Sc2Mg3 (R-3m)
functional: DFT-r2SCAN
volume-specific absorption cross-section σ_abs/V of a small sphere in H₂O (400–700 nm): 20 μm²/μm³
volume-specific absorption cross-section σ_abs/V of a small sphere in H₂O (700–1350 nm): 3.2 μm²/μm³

La3Ru4P4 (Immm)
functional: DFT-r2SCAN
volume-specific absorption cross-section σ_abs/V of a small sphere in H₂O (400–700 nm): 14 μm²/μm³
volume-specific absorption cross-section σ_abs/V of a small sphere in H₂O (700–1350 nm): 5.2 μm²/μm³

RhNiCoCr (Pmmm, no. 47)
functional: DFT-r2SCAN
volume-specific absorption cross-section σ_abs/V of a small sphere in H₂O (400–700 nm): 7.8 μm²/μm³
volume-specific absorption cross-section σ_abs/V of a small sphere in H₂O (700–1350 nm): 2.9 μm²/μm³

ZnPdBa (P213, no. 198)
functional: DFT-r2SCAN
volume-specific absorption cross-section σ_abs/V of a small sphere in H₂O (400–700 nm): 26 μm²/μm³
volume-specific absorption cross-section σ_abs/V of a small sphere in H₂O (700–1350 nm): 7.8 μm²/μm³

IrRhBaSi2 (I-4m2, no. 119)
functional: DFT-r2SCAN
volume-specific absorption cross-section σ_abs/V of a small sphere in H₂O (400–700 nm): 19 μm²/μm³
volume-specific absorption cross-section σ_abs/V of a small sphere in H₂O (700–1350 nm): 5.9 μm²/μm³

Ga2PdNi3La2 (P3m1, no. 156)
functional: DFT-r2SCAN
volume-specific absorption cross-section σ_abs/V of a small sphere in H₂O (400–700 nm): 20 μm²/μm³
volume-specific absorption cross-section σ_abs/V of a small sphere in H₂O (700–1350 nm): 6.9 μm²/μm³

AlTi2HfC (P4/mmm, no. 123)
functional: DFT-r2SCAN
volume-specific absorption cross-section σ_abs/V of a small sphere in H₂O (400–700 nm): 9.7 μm²/μm³
volume-specific absorption cross-section σ_abs/V of a small sphere in H₂O (700–1350 nm): 5.1 μm²/μm³

ScTiPt2Cu2Al2 (P-4m2)
functional: DFT-r2SCAN
volume-specific absorption cross-section σ_abs/V of a small sphere in H₂O (400–700 nm): 16 μm²/μm³
volume-specific absorption cross-section σ_abs/V of a small sphere in H₂O (700–1350 nm): 3.9 μm²/μm³

AuFr (Cmcm, no. 63)
functional: DFT-r2SCAN
volume-specific absorption cross-section σ_abs/V of a small sphere in H₂O (400–700 nm): 12 μm²/μm³
volume-specific absorption cross-section σ_abs/V of a small sphere in H₂O (700–1350 nm): 3.6 μm²/μm³

Ca6AgGa2 (P42/mnm)
functional: DFT-r2SCAN
volume-specific absorption cross-section σ_abs/V of a small sphere in H₂O (400–700 nm): 36 μm²/μm³
volume-specific absorption cross-section σ_abs/V of a small sphere in H₂O (700–1350 nm): 4.4 μm²/μm³

HoH3 (P-3c1, no. 165)
functional: DFT-r2SCAN
volume-specific absorption cross-section σ_abs/V of a small sphere in H₂O (400–700 nm): 3.6 μm²/μm³
volume-specific absorption cross-section σ_abs/V of a small sphere in H₂O (700–1350 nm): 0.01 μm²/μm³

Sn2AgY (P4/mmm, no. 123)
functional: DFT-r2SCAN
volume-specific absorption cross-section σ_abs/V of a small sphere in H₂O (400–700 nm): 15 μm²/μm³
volume-specific absorption cross-section σ_abs/V of a small sphere in H₂O (700–1350 nm): 4.2 μm²/μm³